Calculated properties

Within HSE06, W incorporated on the Zn sublattice (W<sub>Zn</sub>) in MgZn<sub>7</sub>Se<sub>8</sub> (F-43m) (an ordered alloy, on the 4b site with 4 Se neighbours at a mean 2.47 Å) is found to have a r<sub>min</sub>(W–Se), charge state q = +2 of 2.44 Å, a displacement of W from the lattice site in charge state +2 of 0.03 Å, a r<sub>min</sub>(W–Se), charge state q = +1 of 2.49 Å, a displacement of W from the lattice site in charge state +1 of 0.16 Å, a r<sub>min</sub>(W–Se), charge state q = 0 of 2.53 Å and a displacement of W from the lattice site in charge state 0 of 0.06 Å.